crystal	case	functional	remark	E_vac − E_CBM [eV]
GeSSe	isolated sheet, +1.6% biaxial strain in its plane	HSE06 hybrid DFT	doubtful	5.4
WS2	isolated sheet, +1% uniaxial strain along a shortest lattice vector	HSE06 hybrid DFT	-	3.9
GeSe2	sheet	HSE06 hybrid DFT	-	5.5
MoS2	isolated sheet, +0.8% biaxial strain in its plane	DFT (PBE)	-	4.3
Mo3S4Te2	sheet, -0.8% uniaxial strain along a shortest lattice vector	PBE0@PBE	doubtful	2.7
GaIn3Se3S	isolated sheet, -2.4% biaxial strain in its plane	DFT (PBE)	doubtful	3.8
GaIn3Se4	isolated sheet, +2% biaxial strain in its plane	DFT (PBEsol)	-	4.6
BiSbTe3	isolated sheet, +3% biaxial strain in its plane	PBE+D3(BJ)	-	4.7
Hf2Se3Te	isolated sheet, +1.6% biaxial strain in its plane	DFT (PBEsol)	-	5.0
Bi2SeTe2	sheet	DFT-LDA	doubtful	4.9
TiHf2Se6	isolated sheet, +2% uniaxial strain in its plane, at right angles to a shortest lattice vector	DFT (PBE)	-	5.2
GeSb2S4	sheet	revPBE	doubtful	6.0